Calculated properties

When Ag3Ga2Al2 (C2/m) is calculated with DFT-r2SCAN, the plasma frequency ωp is 5.92 eV, the √⟨v_F²⟩ is 10.8 ×10⁵ m/s, the λ × ρ0 is 15.9 ×10⁻¹⁶ Ω m², the ħω_p,min is 5.19 eV, the maximum Drude plasma frequency is 6.80 eV and the ρ × λ (best axis) is 12.7 ×10⁻¹⁶ Ω m².
We ran DFT-r2SCAN on orthorhombic BaAu3GaAl (Cmcm, orthorhombic) and found that its plasma frequency ωp is 4.04 eV, its √⟨v_F²⟩ is 6.16 ×10⁵ m/s, its λ × ρ0 is 19.9 ×10⁻¹⁶ Ω m², its ħω_p,min is 3.70 eV, its maximum Drude plasma frequency is 4.31 eV and its ρ × λ (best axis) is 18.5 ×10⁻¹⁶ Ω m².
When EuZn5 (P6/mmm) is calculated with DFT-r2SCAN, the plasma frequency ωp is 4.51 eV, the √⟨v_F²⟩ is 5.65 ×10⁵ m/s, the λ × ρ0 is 14.9 ×10⁻¹⁶ Ω m², the ħω_p,min is 4.18 eV, the maximum Drude plasma frequency is 4.67 eV and the ρ × λ (best axis) is 14.2 ×10⁻¹⁶ Ω m².
When tetragonal ErRh2Ge2 (I4/mmm, tetragonal) is calculated with DFT-r2SCAN, the plasma frequency ωp is 4.13 eV, the √⟨v_F²⟩ is 4.75 ×10⁵ m/s, the λ × ρ0 is 16.0 ×10⁻¹⁶ Ω m², the ħω_p,min is 3.48 eV, the maximum Drude plasma frequency is 5.20 eV and the ρ × λ (best axis) is 11.2 ×10⁻¹⁶ Ω m².
When tetragonal Ca5Pt2In (I4/mcm, tetragonal) is calculated with DFT-r2SCAN, the plasma frequency ωp is 1.92 eV, the √⟨v_F²⟩ is 4.04 ×10⁵ m/s, the λ × ρ0 is 58.3 ×10⁻¹⁶ Ω m², the ħω_p,min is 1.88 eV, the maximum Drude plasma frequency is 1.94 eV and the ρ × λ (best axis) is 56.7 ×10⁻¹⁶ Ω m².
We ran DFT-r2SCAN on Zr3NbN (Pm-3m) and found that its plasma frequency ωp is 4.72 eV, its √⟨v_F²⟩ is 5.20 ×10⁵ m/s and its λ × ρ0 is 11.6 ×10⁻¹⁶ Ω m².
When tetragonal Ag4ZnAl3 (I4/mmm, tetragonal) is calculated with DFT-r2SCAN, the plasma frequency ωp is 7.52 eV, the √⟨v_F²⟩ is 11.0 ×10⁵ m/s, the λ × ρ0 is 10.5 ×10⁻¹⁶ Ω m², the ħω_p,min is 7.50 eV, the maximum Drude plasma frequency is 7.53 eV and the ρ × λ (best axis) is 10.4 ×10⁻¹⁶ Ω m².
We ran DFT-r2SCAN on orthorhombic Sr8Ca2Ag (Immm, orthorhombic) and found that its plasma frequency ωp is 1.58 eV, its √⟨v_F²⟩ is 2.55 ×10⁵ m/s, its λ × ρ0 is 56.6 ×10⁻¹⁶ Ω m², its ħω_p,min is 1.15 eV, its maximum Drude plasma frequency is 1.92 eV and its ρ × λ (best axis) is 41.0 ×10⁻¹⁶ Ω m².
When Hg3UF6 (P-31m) is calculated with r2SCAN+rVV10, the plasma frequency ωp is 5.63 eV, the √⟨v_F²⟩ is 16.2 ×10⁵ m/s, the λ × ρ0 is 25.1 ×10⁻¹⁶ Ω m², the ħω_p,min is 0.05 eV, the maximum Drude plasma frequency is 6.90 eV and the ρ × λ (best axis) is 16.7 ×10⁻¹⁶ Ω m².
We ran DFT-r2SCAN on tetragonal ScAl2Si (I4/mmm, tetragonal) and found that its plasma frequency ωp is 5.67 eV, its √⟨v_F²⟩ is 8.77 ×10⁵ m/s, its λ × ρ0 is 14.0 ×10⁻¹⁶ Ω m², its ħω_p,min is 5.53 eV, its maximum Drude plasma frequency is 5.74 eV and its ρ × λ (best axis) is 13.6 ×10⁻¹⁶ Ω m².
When cubic BaCaMgGa (F-43m, cubic) is calculated with DFT-r2SCAN, the plasma frequency ωp is 3.92 eV, the √⟨v_F²⟩ is 4.81 ×10⁵ m/s and the λ × ρ0 is 16.8 ×10⁻¹⁶ Ω m².
When monoclinic Pd2Au3Ga2 (C2/m, monoclinic) is calculated with DFT-r2SCAN, the plasma frequency ωp is 6.68 eV, the √⟨v_F²⟩ is 9.92 ×10⁵ m/s, the λ × ρ0 is 11.3 ×10⁻¹⁶ Ω m², the ħω_p,min is 5.30 eV, the maximum Drude plasma frequency is 7.52 eV and the ρ × λ (best axis) is 9.36 ×10⁻¹⁶ Ω m².
We ran DFT-r2SCAN on rhombohedral Sr3Pd7B2 (R-3m, rhombohedral) and found that its plasma frequency ωp is 2.70 eV, its √⟨v_F²⟩ is 4.76 ×10⁵ m/s, its λ × ρ0 is 34.6 ×10⁻¹⁶ Ω m², its ħω_p,min is 2.19 eV, its maximum Drude plasma frequency is 3.50 eV and its ρ × λ (best axis) is 22.1 ×10⁻¹⁶ Ω m².
When rhombohedral Mn4Co8Al3Ge (R-3m, rhombohedral) is calculated with DFT-r2SCAN, the plasma frequency ωp is 2.23 eV, the √⟨v_F²⟩ is 2.23 ×10⁵ m/s, the λ × ρ0 is 25.4 ×10⁻¹⁶ Ω m², the ħω_p,min is 2.20 eV, the maximum Drude plasma frequency is 2.25 eV and the ρ × λ (best axis) is 24.8 ×10⁻¹⁶ Ω m².
We ran DFT-r2SCAN on monoclinic Hf8MoPt2 (C2/m, monoclinic) and found that its plasma frequency ωp is 2.33 eV, its √⟨v_F²⟩ is 2.80 ×10⁵ m/s, its λ × ρ0 is 27.5 ×10⁻¹⁶ Ω m², its ħω_p,min is 1.76 eV, its maximum Drude plasma frequency is 3.07 eV and its ρ × λ (best axis) is 17.0 ×10⁻¹⁶ Ω m².
We ran DFT-r2SCAN on orthorhombic HoCd3 (Cmcm, orthorhombic) and found that its plasma frequency ωp is 4.75 eV, its √⟨v_F²⟩ is 6.82 ×10⁵ m/s, its λ × ρ0 is 15.8 ×10⁻¹⁶ Ω m², its ħω_p,min is 4.00 eV, its maximum Drude plasma frequency is 5.46 eV and its ρ × λ (best axis) is 11.7 ×10⁻¹⁶ Ω m².
We ran DFT-r2SCAN on orthorhombic LaZn2Al4 (Cmmm, orthorhombic) and found that its plasma frequency ωp is 5.27 eV, its √⟨v_F²⟩ is 7.66 ×10⁵ m/s, its λ × ρ0 is 14.6 ×10⁻¹⁶ Ω m², its ħω_p,min is 4.30 eV, its maximum Drude plasma frequency is 5.93 eV and its ρ × λ (best axis) is 12.0 ×10⁻¹⁶ Ω m².
We ran r2SCAN+U on tetragonal BaCeTi2O5 (P4/mmm, tetragonal) and found that its plasma frequency ωp is 2.25 eV, its √⟨v_F²⟩ is 3.04 ×10⁵ m/s, its λ × ρ0 is 31.0 ×10⁻¹⁶ Ω m², its ħω_p,min is 1.14 eV, its maximum Drude plasma frequency is 2.63 eV and its ρ × λ (best axis) is 23.3 ×10⁻¹⁶ Ω m².
When rhombohedral Mg3Rh2Ga2 (R-3m, rhombohedral) is calculated with DFT-r2SCAN, the plasma frequency ωp is 5.17 eV, the √⟨v_F²⟩ is 6.26 ×10⁵ m/s, the λ × ρ0 is 12.7 ×10⁻¹⁶ Ω m², the ħω_p,min is 3.04 eV, the maximum Drude plasma frequency is 5.96 eV and the ρ × λ (best axis) is 10.4 ×10⁻¹⁶ Ω m².
When Sc6SiP2S3 (C2/m) is calculated with DFT-r2SCAN, the plasma frequency ωp is 4.28 eV, the √⟨v_F²⟩ is 6.82 ×10⁵ m/s, the λ × ρ0 is 18.7 ×10⁻¹⁶ Ω m², the ħω_p,min is 4.07 eV, the maximum Drude plasma frequency is 4.43 eV and the ρ × λ (best axis) is 17.4 ×10⁻¹⁶ Ω m².
When orthorhombic Nb5WMo6 (Immm, orthorhombic) is calculated with DFT-r2SCAN, the plasma frequency ωp is 7.55 eV, the √⟨v_F²⟩ is 8.37 ×10⁵ m/s, the λ × ρ0 is 7.50 ×10⁻¹⁶ Ω m², the ħω_p,min is 7.13 eV, the maximum Drude plasma frequency is 7.97 eV and the ρ × λ (best axis) is 6.85 ×10⁻¹⁶ Ω m².
We ran DFT-r2SCAN on tetragonal FeIr3Al4 (P4/mmm, tetragonal) and found that its plasma frequency ωp is 4.73 eV, its √⟨v_F²⟩ is 7.06 ×10⁵ m/s, its λ × ρ0 is 17.4 ×10⁻¹⁶ Ω m², its ħω_p,min is 3.92 eV, its maximum Drude plasma frequency is 5.09 eV and its ρ × λ (best axis) is 15.3 ×10⁻¹⁶ Ω m².
We ran r2SCAN+rVV10 on monoclinic Nb2NiTe2Se4 (C2/m, monoclinic) and found that its plasma frequency ωp is 1.95 eV, its √⟨v_F²⟩ is 3.79 ×10⁵ m/s, its λ × ρ0 is 50.7 ×10⁻¹⁶ Ω m², its ħω_p,min is 0.60 eV, its maximum Drude plasma frequency is 3.09 eV and its ρ × λ (best axis) is 21.3 ×10⁻¹⁶ Ω m².
We ran r2SCAN+rVV10 on rhombohedral Y4N3 (R-3m, rhombohedral) and found that its plasma frequency ωp is 2.82 eV, its √⟨v_F²⟩ is 4.93 ×10⁵ m/s, its λ × ρ0 is 31.0 ×10⁻¹⁶ Ω m², its ħω_p,min is 1.31 eV, its maximum Drude plasma frequency is 3.33 eV and its ρ × λ (best axis) is 22.3 ×10⁻¹⁶ Ω m².